DFT results

Task: estimate the r2SCAN result for EuPdAl<sub>4</sub>Si<sub>2</sub> (space group P4/mmm).
Answer: Bader partial charge averaged over Eu sites 1.27 e, Bader partial charge averaged over Pd sites -3.95 e, Bader partial charge averaged over Al sites 1.68 e and Bader partial charge averaged over Si sites -2.03 e

Q: What does r2SCAN give for La<sub>5</sub>Fe<sub>2</sub>B<sub>6</sub> (space group R-3m)?
A: The Bader partial charge averaged over La sites is 0.75 e, the Bader partial charge averaged over Fe sites is -0.29 e and the Bader partial charge averaged over B sites is -0.53 e.

Q: What does r2SCAN give for LaInGe (space group Cmcm)?
A: The Bader partial charge averaged over La sites is 1.47 e, the Bader partial charge averaged over In sites is -0.26 e and the Bader partial charge averaged over Ge sites is -1.21 e.

Q: What does r2SCAN give for La<sub>2</sub>Ag<sub>3</sub>Au<sub>4</sub> (space group Fmmm)?
A: The Bader partial charge averaged over La sites is 1.62 e, the Bader partial charge averaged over Ag sites is -0.17 e and the Bader partial charge averaged over Au sites is -0.68 e.

Q: What does r2SCAN give for Ca2ZnZrS5 (space group Cmc21)?
A: The Bader partial charge averaged over Ca sites is 1.55 e, the Bader partial charge averaged over Zn sites is 0.93 e, the Bader partial charge averaged over Zr sites is 2.21 e and the Bader partial charge averaged over S sites is -1.25 e.

Task: estimate the r2SCAN result for Sr<sub>3</sub>CuGe<sub>3</sub> (space group C2/m).
Answer: Bader partial charge averaged over Sr sites 1.34 e, Bader partial charge averaged over Cu sites -0.42 e and Bader partial charge averaged over Ge sites -1.20 e

Task: estimate the r2SCAN result for Ta<sub>3</sub>V<sub>2</sub>Ge<sub>3</sub> (space group P6<sub>3</sub>/mcm).
Answer: Bader partial charge averaged over Ta sites 0.77 e, Bader partial charge averaged over V sites 0.81 e and Bader partial charge averaged over Ge sites -1.30 e

Q: What does r2SCAN give for ScAgBi<sub>2</sub> (space group P4/mmm)?
A: The Bader partial charge averaged over Sc sites is 1.47 e, the Bader partial charge averaged over Ag sites is -0.26 e and the Bader partial charge averaged over Bi sites is -0.60 e.